CdHgZn2S4 (I-4) was studied in vdW-DF-cx, where its transverse speed of sound in a polycrystal equals 2.012 km/s and its elastic Debye temperature equals 237.8 K.
Within mBEEF, K₂SnBr₄ (C2/m) is found to have a theoretical smallest direct gap of 2.972 eV.